Computed values

Q: What does HSE06 on r²SCAN geometries give for a Ga atom (bonded to 4 O at 1.83 to 1.90 Å) in amorphous InGaZnO4 of low density (5.24 g/cm³) (defect-free, quenched sample 7) (remark: such values missed their lab check; a learned potential made the glass)?
A: The C_Q(⁷¹Ga) is -16.7 MHz.